First-principles data

CoNi₅Cu₄ [P4/mmm], (110) surface plane, 5.2-Å-thick slab; r²SCAN; density of states within about 0.2 eV of the Fermi energy 0.964 states/eV per atom; largest on-site spin moment 2.128 μB